First-principles data

We ran r2SCAN+rVV10 with HSE06 band edges on the SrCO<sub>3</sub>(101)/Lu<sub>2</sub>O<sub>3</sub>(100) heterojunction and found that its valence band offset E<sub>v</sub>(SrCO<sub>3</sub>) − E<sub>v</sub>(Lu<sub>2</sub>O<sub>3</sub>) is -0.88 eV and its conduction band offset E<sub>c</sub>(SrCO<sub>3</sub>) − E<sub>c</sub>(Lu<sub>2</sub>O<sub>3</sub>) is -0.20 eV.